Within ωB97M-V/SMD//B3LYP-D4 with no outer waters, Ga(C$_3$H$_2$O$_4$)$_2$(H$_2$O)$_2$⁻ (aq) (octahedral, singlet, ligand bound by 4 carboxyl O; ligand, in any protonation state: malonate) is found to have a min. WBI, Ga–O(ligand carboxyl) of 0.45, a largest Wiberg index of the Ga–O bonds to carboxyl donor atoms of 0.47 and a gallium–water Wiberg bond order (WBO) of 0.33.